Computed values

* Y-doped polar orthorhombic Hf0.5Zr0.5O2 (Pca2₁) with Y on 6.25% of cation sites and charge-compensating vacancies on 1.56% of O sites, (111) film, 0% biaxial strain, Hf15Zr15Y2O63 SQS cell, single domain, axis 1 = long axis, axis 3 ∥ P (fluorite reference): DFT-PBEsol (remark: not checked against measurements) piezoelectric constant d33,f of a clamped film (along its normal) -1.79 pm/V
* Cu (space group Fm-3m, no. 225), substitutional-interstitial W-H pair (W on the Cu site), 1.81 Å pair in a 108-site cell, 3 host atoms common to both first shells, H–Cu coordination number 3: DFT-r2SCAN shortest H-Cu distance 1.65 Å
* the gas-phase silylation MoO2Br2 + SiHCl3 → MoO2(SiCl3)Br + HBr: ωB97X-D3(BJ) Mo-Br distance (reacting bond in the first reactant) 2.38 Å, Mo-Br Mayer bond order (reacting bond in the first reactant) 1.03, Hirshfeld charge on the Mo in the first reactant 0.83 e, H-Si distance (reacting bond in the second reactant) 1.47 Å, H-Si Mayer bond order (reacting bond in the second reactant) 0.94
* gas-phase dissociation C6F12O → i-C3F7 + CF3CF2CO, parent molecule: perfluoro(2-methyl-3-pentanone): PBE0-D3(BJ)//ωB97X-D3(BJ) (remark: not checked against measurements) bond dissociation energy at 0 K 3.02 eV
* gas-phase dissociative electron attachment e⁻ + YH(NHMe)2 → Y(NHMe)2⁻ + H: B2GP-PLYP-D3(BJ)//ωB97X-D3(BJ) (remark: not checked against measurements) thermochemical threshold energy at 0 K 2.20 eV
* InGaZnO4 in the amorphous phase, O atom (bonded to 1 In, 1 Ga and 1 Zn at 1.84 to 2.01 Å), defect-free, melt-quenched sample 4: r2SCAN with semicore states (remark: such values missed their lab check; a learned potential made the glass) quadrupole coupling C_Q of ¹⁷O 4.89 MHz
* wurtzite InN, directionally averaged: HSE06 (partly with r2SCAN force constants) + Boltzmann transport (3- and 4-phonon scattering) (remark: only informally compared with measurements) lattice thermal conductivity at 300 K (isotopically pure) 134 W/(m K)
* single Ni atom on unsupported pristine monolayer hexagonal BN at 2% equibiaxial tensile strain, adsorption configuration, supercell of 72 atoms excluding the adatom: HSE06+rVV10 on r2SCAN+rVV10 geometries highest filled level relative to the vacuum (on the atom's side) -4.56 eV, lowest empty level relative to the vacuum (on the atom's side) -2.26 eV